Calculated properties

rhombohedral Ni2RhFe in R-3m
functional: PBEsol
Drude plasma energy (mean over directions): 6.078 eV
Drude plasma energy (in the basal plane): 6.617 eV
Drude plasma energy (along c): 4.823 eV
resistivity times mean free path, ρλ (mean over directions): 6.686 10⁻¹⁶ Ω m²
resistivity times mean free path, ρλ (in the basal plane): 5.555 10⁻¹⁶ Ω m²
resistivity times mean free path, ρλ (along c): 11.28 10⁻¹⁶ Ω m²

tetragonal Al2WTi in P4/mmm
functional: PBE
Drude plasma energy (mean over directions): 4.886 eV
Drude plasma energy (in the basal plane): 4.668 eV
Drude plasma energy (along c): 5.294 eV
resistivity times mean free path, ρλ (mean over directions): 10.81 10⁻¹⁶ Ω m²
resistivity times mean free path, ρλ (in the basal plane): 11.13 10⁻¹⁶ Ω m²
resistivity times mean free path, ρλ (along c): 10.23 10⁻¹⁶ Ω m²

fcc Ca in Fm-3m, at 4 GPa
functional: PBE
remark: doubtful
Drude plasma energy (mean over directions): 3.010 eV
resistivity times mean free path, ρλ (mean over directions): 14.24 10⁻¹⁶ Ω m²

CsCl-type ruthenium monosilicide
functional: LAK
Drude plasma energy (mean over directions): 5.952 eV
resistivity times mean free path, ρλ (mean over directions): 16.61 10⁻¹⁶ Ω m²

CoCu2 in Fm-3m
functional: PBEsol
remark: doubtful
Drude plasma energy (mean over directions): 5.343 eV

simple cubic bismuth in Pm-3m
functional: PBE
Drude plasma energy (mean over directions): 10.83 eV
resistivity times mean free path, ρλ (mean over directions): 6.941 10⁻¹⁶ Ω m²

L12 Pb3La
functional: PBE
Drude plasma energy (mean over directions): 6.348 eV
resistivity times mean free path, ρλ (mean over directions): 10.62 10⁻¹⁶ Ω m²

tetragonal Au4Ti in I4/m
functional: PBE
Drude plasma energy (mean over directions): 2.543 eV
Drude plasma energy (in the basal plane): 2.347 eV
Drude plasma energy (along c): 2.895 eV
resistivity times mean free path, ρλ (mean over directions): 26.59 10⁻¹⁶ Ω m²
resistivity times mean free path, ρλ (in the basal plane): 30.96 10⁻¹⁶ Ω m²
resistivity times mean free path, ρλ (along c): 20.73 10⁻¹⁶ Ω m²